## Cs2Ge2O3 [No. 166]
PBEsol results
lowest ω_opt(Γ) (< 0 if imaginary): -43.35 cm⁻¹

## WV5N3 [P3m1]
PBEsol results
lowest ω_opt(Γ) (< 0 if imaginary): 14.23 cm⁻¹

## Sr2PdPtGe6 [Amm2]
r²SCAN results
lowest ω_opt(Γ) (< 0 if imaginary): 81.08 cm⁻¹

## Fe3Ga [No. 71], +2% [010] uniaxial strain, lateral dimensions fixed
PET-OMat-S (machine-learned potential) results
lowest ω_opt(Γ) (< 0 if imaginary): 142.8 cm⁻¹

## RbNaHgF6 [No. 149]
r²SCAN results
remark: doubtful: two programs disagree under PBEsol
lowest ω_opt(Γ) (< 0 if imaginary): -108.0 cm⁻¹

## Al2Se2ClBr [Cm], on the lattice of Al2Te2ClBr
PBEsol+D3(BJ)-ATM results
lowest ω_opt(Γ) (< 0 if imaginary): 38.02 cm⁻¹

## BaCl4 [No. 2]
r²SCAN+D3(BJ)-ATM results
lowest ω_opt(Γ) (< 0 if imaginary): 47.93 cm⁻¹
mean clamped-ion dielectric constant: 3.619
directionally averaged long-wavelength refractive index: 1.902

## Ba2SnO4 [Pbam]
rigid-ion Morse (force field) results
remark: doubtful: it relaxed to a cell whose proportions differ from the given one's by over 8%
lowest ω_opt(Γ) (< 0 if imaginary): 62.34 cm⁻¹